Computed values

r2SCAN+D3(BJ) predicts that trigonal Cu3Zn3OS5 (P3m1) (3 GPa) has a DOS within ~0.4 eV of E_F of 0.216 states/eV per atom.
PET-OMAD-S (machine-learned potential) gives tetragonal Ti-W-Al compound TiWAl6 (P4/mmm) a G_VRH of 62.76 GPa, a VRH-averaged elastic modulus E of 161.3 GPa, a single-crystal elastic constant C11 of 174.7 GPa, a single-crystal elastic constant C12 of 147.3 GPa, a single-crystal elastic constant C13 of 57.14 GPa and a single-crystal elastic constant C33 of 251.9 GPa.
revPBE+SOC gives WPt (P4/mmm) (-3% uniaxial strain along [110]) a DOS within ~0.2 eV of E_F of 0.691 states/eV per atom and a mean Fermi velocity ⟨v_F⟩ of 4.446 10⁵ m/s.
MACE-MPA-0+D3(BJ) (machine-learned potential) gives In2GaAlSe6 (P-6m2) a lowest zone-center optical phonon frequency (negative if imaginary) of -75.61 cm-1.